Ca6Mg3Ag (space group P21/m) by r2SCAN -> formation energy per atom -0.08 eV/atom